Calculated properties

HSE06+D3 predicts that NbSeSI2 (P-1) has a V/N of 29.9 Å³/atom.

r2SCAN+SOC predicts that the (100) surface of Pd2Au6Al (C2/m) (14.1 Å film) has a DOS within ~0.2 eV of EF of 0.336 states/eV per atom.

PBEsol gives MoCo2Cu (I4/mmm) (remark: doubtful: it relaxed to a cell whose proportions differ from the given one's by over 8%) an elastic Debye temperature θD of 490.7 K.

HSE03 gives a neutral Sn(Pd) center (site 1 of 3) in Sn3Pd4Sr2As (P-4m2) (30-atom cell) a DOS within ~0.4 eV of EF of 0.415 states/eV per atom.

HSE06 gives the (101) surface plane of Zn5Cu4Ag (P4/mmm) (11.2 Å film) a DOS within ~0.2 eV of EF of 0.225 states/eV per atom.

r2SCAN predicts that a P(S) center in FeSeS (P2_1/c) (1 in 8) has a lattice parameter a of 5.793 Å, a lattice constant b of 5.597 Å, a unit-cell parameter c of 5.780 Å, an avg. dopant–NN distance (4 neighbors) of 2.257 Å and a relative change in volume per atom of 0.125 %.

PBEsol gives Co6Nb5Ti (Immm) a formation energy per atom of -0.20 eV atom⁻¹.

HSE06 gives the (100) surface plane of FeCaO2Cl (C2/m) (18.7 Å film) (remark: not the ground state) an IP of 6.89 eV.

HISS gives the (010) surface plane of Al2InAs3 (Pmn2_1) (12.4 Å film) a conduction band minimum below the vacuum level of 3.87 eV.

PBEsol+DMFT predicts that Zn substituting for Mn in CrMnAs (P4/nmm) (1 in 8) has a long-time d-shell moment in the paramagnet (maximum over sites) of 2.791 μ_B and a highest instantaneous on-site magnetic moment of the d electrons of 3.155 μ_B.

PBEsol gives MnCo2Si (P4/mmm) a DOS within ~0.4 eV of EF of 0.427 states/eV per atom and a largest local magnetic moment (spin contribution) of 2.910 μ_B. When MnCo2Si (Heusler, Fm-3m) is measured, the ordered moment is 3.57 μB (for Mn).

r2SCAN gives the (10-11) surface plane of Ag2Ti (P6/mmm) (4.5 Å film) a mean nearest-neighbor separation of 2.613 Å, a slab thickness between the outermost nuclei of 2.950 Å and a shortest interatomic distance of 2.380 Å.